When A15 Nb$_3$Bi is calculated with SCAN, the calculated E$_g$ is 0.00 eV. Experiment gives it a band gap of 0 eV (A15, a metal, no gap).

When Mg$_4$HfSiO$_8$ (C2/m) is calculated with HSE06@PBE, the calculated E$_g$ is 5.03 eV.

We ran vdW-DF2 on PdCd$_3$ (Pm-3m) (uniaxial [001] strain of +3%, laterally clamped) and found that its calculated E$_g$ is 0.00 eV.

When WTiMo2Te8 (Pmm2) is calculated with rev-vdW-DF2, the calculated E$_g$ is 0.00 eV.

When ordered AlP$_{0.75}$As$_{0.25}$ (P-4m2) (under biaxial strain of +2.25% in the (001) plane) is calculated with GW (G₀W₀@PBEsol), the calculated E$_g$ is 1.94 eV.

When Sn5Ge7 (C2) (-1.5% biaxial strain in the (010) plane) is calculated with DFT (PBEsol), the calculated E$_g$ is 0.00 eV.

We ran optB88-vdW on ordered Hf$_{0.5}$Ti$_{0.5}$Cl$_4$ (P2) and found that its calculated E$_g$ is 2.24 eV.

We ran HSE06@PBE on ordered In$_{0.25}$Ga$_{0.75}$S (P3m1) (keeping the InGa$_3$Se$_4$ lattice) and found that its calculated E$_g$ is 1.35 eV.

We ran PBE0@PBE on YGaP2 (P3m1) (on the lattice of InGaP2) and found that its calculated E$_g$ is 2.00 eV.

When CaTiO3 (P4mm) (on the lattice of PbTiO3) is calculated with GW (G₀W₀@LDA), the calculated E$_g$ is 4.29 eV. Measurements on unstrained CaTiO3 (Pnma) find a band gap of 3.5 eV (powder).

When ordered LiTa$_{0.5}$Nb$_{0.5}$O$_3$ (P4/m) is calculated with hybrid DFT (HSE06), the calculated E$_g$ is 3.29 eV.

When AgAlSSe (R3m) (under biaxial strain of -1.5% in the (0001) plane) is calculated with r2SCAN+D3(BJ), the calculated E$_g$ is 0.42 eV.